Simulation summary

Formula; Space group; Case; Theory; Remark; Result
gaseous SeBr3; -; name: selenium tribromide; G0W0@ωB97X-D3(BJ)//ωB97X-D3(BJ); not checked against measurements; "binding energy of the occupied level numbered 7 from the HOMO, degenerate sets counted once 11.9 eV; binding energy of the occupied level numbered 8 from the HOMO, degenerate sets counted once 12.9 eV; binding energy of the occupied level numbered 9 from the HOMO, degenerate sets counted once 13.5 eV; binding energy of the occupied level numbered 10 from the HOMO, degenerate sets counted once 14.2 eV; binding energy of the occupied level numbered 11 from the HOMO, degenerate sets counted once 14.5 eV; binding energy of the occupied level numbered 12 from the HOMO, degenerate sets counted once 21.3 eV"
decomposition of SiH2Cl2* to SiH2Cl* + Cl* over silicon-terminated CoSi2(111) with preadsorbed cobalt (5.4 atoms/nm²); -; in-plane cell area 1.12 nm²; r2SCAN+rVV10//rev-vdW-DF2; "not checked against measurements; may include the slab's own magnetism; an adsorbed state may be short-lived; it may split as it lands"; reaction energy with each species adsorbed separately -0.48 eV
a-InGaZnO (In:Ga:Zn = 3:2:1); -; O atom (bonded to 2 In and 1 Ga at 1.83 to 2.14 Å), no defects, quench #6; HSE06 on r2SCAN geometries; "such values missed their lab check; a learned potential made the glass"; NQCC C_Q for ¹⁷O 5.06 MHz
cubic Ni (nickel); No. 225; suspended 0.73 nm diameter [100]-oriented nanowire, 14 atoms per unit cell; RPBE on rescaled PBEsol geometries; not checked against measurements; "per-atom excess energy E_exc vs. bulk (0 K) 0.810 eV atom⁻¹; energy relative to bulk, normalised to the nominal surface area (T = 0 K) 2.17 J/m^2"
amorphous In-Ga oxide (In:Ga = 3:1); -; "Ga atom (with a share of the trapped electrons; neighbours O at 1.84, 1.90 and 1.99 Å; nearest metal In at 2.82 Å; 1.6 Å from the defect) at an O vacancy with one H 2.3 Å away (charge -1; as H on metal; the missing O was bonded to 4 In; the metals nearest to the vacant site are Ga at 1.6 Å, In at 2.2 Å, In at 2.3 Å, In at 2.6 Å and In at 3.7 Å)"; r2SCAN ΔSCF; "not checked against measurements; a learned potential made the glass; it may ionize in a larger cell; metals trap two of the electrons, and in HSE06 such forms are almost never as stable as charge +1; without the cell's charged background, about 0.2 eV higher per unit of positive charge"; ΔBE(Ga 2p) relative to the Ga mean in the defect-free film -0.51 eV
(2×1)-reconstructed Si(100) surface with one Si–OH and one Si–H per dimer, all Si–OH on the same side of the row; -; "Cl atom (bonded to Al; one of 2 alike) of intact adsorbed AlMeCl2, at a coverage of 0.85/nm²"; HSE06 ΔSCF on r2SCAN+rVV10 geometries; "not checked against measurements; the surface is metastable, as it has a lower form"; core-level Cl 2p3/2 binding-energy shift (relative to Cl bonded to Al in gaseous AlMeCl2) -2.62 eV
amorphous InGaO_x (In/Ga = 2/1); -; "O atom (bonded to 3 In and 1 Ga; 3.12 Å from the defect) at an O vacancy holding one H (charge -1; as H on metal; the missing O was bonded to 2 In and 1 Ga; nearest metals Ga at 1.9 Å, In at 2.1 Å, In at 2.3 Å, In at 3.2 Å and Ga at 3.3 Å)"; DFT (r2SCAN); "such values missed their lab check; a learned potential made the glass; metals trap two of the electrons, and in HSE06 such forms are almost never as stable as charge +1; the sign means little, as η is near 1"; "NQCC C_Q for ¹⁷O 1.77 MHz; quadrupolar asymmetry parameter η_Q 0.92"
sapphire (alumina); -; substitutional La on the Al site complexed with substitutional Zr on the Al site, charge +2, spin 1/2, about C1 symmetry, nucleus: La with 11 O at 2.13 to 3.07 Å, part of the defect, 4.13 Å from the atom with the most spin; PBEsol on HSE06 geometries; -; net unpaired spin inside the atomic Voronoi polyhedron 0.041 electrons